Computed values

According to HSE06 on r2SCAN geometries, a Zn atom (bonded to 4 O; 2.98 Å from the defect) at interstitial H (charge -1; as a hydroxyl; nearest metals Zn at 2.4 Å, Zn at 2.5 Å, Zn at 2.6 Å, Zn at 2.6 Å and Zn at 2.8 Å) in amorphous Ga-Zn-O with Ga:Zn = 1:5 (remark: such values missed their lab check; a learned potential made the glass; it may ionize in a larger cell; metals trap two of the electrons, and in HSE06 such forms are almost never as stable as charge +1; includes a lasting rearrangement of the glass) has a ⁶⁷Zn quadrupolar coupling constant C_Q of 20.4 MHz.

According to r²SCAN, a Zn atom (bonded to 4 O; 3.35 Å from the defect) at interstitial H (charge -1; as a hydroxyl; nearest metals Zn at 2.3 Å, Zn at 2.7 Å, Zn at 2.7 Å, Ga at 2.8 Å and In at 2.8 Å) in amorphous In-Ga-Zn-O (In:Ga:Zn = 1:1:4) (remark: such values missed their lab check; a learned potential made the glass; metals trap two of the electrons, and in HSE06 such forms are almost never as stable as charge +1; includes a lasting rearrangement of the glass) has a ⁶⁷Zn quadrupolar coupling constant C_Q of 25.7 MHz and a η_Q of 0.68.

According to HSE06 on r2SCAN geometries, a Zn atom (bonded to 4 O and 1 H; to 4 O without the defect; 2.18 Å from the defect) at interstitial H (charge -1; as H on metal; nearest metals Ga at 1.7 Å, Zn at 2.2 Å, In at 2.2 Å, Zn at 2.8 Å and In at 3.1 Å) in amorphous In-Ga-Zn-O (In:Ga:Zn = 1:1:2) (remark: such values missed their lab check; a learned potential made the glass; usually not the lowest form at this charge) has a ⁶⁷Zn quadrupolar coupling constant C_Q of 12.5 MHz.

At the r²SCAN level, a Zn atom (bonded to 4 O at 1.95 to 2.03 Å) in amorphous Ga-Zn-O with Ga:Zn = 2:1 (quenched, defect-free, sample ID 7) (remark: such values missed their lab check; a learned potential made the glass) shows a ⁶⁷Zn quadrupolar coupling constant C_Q of 36.3 MHz and a η_Q of 0.41.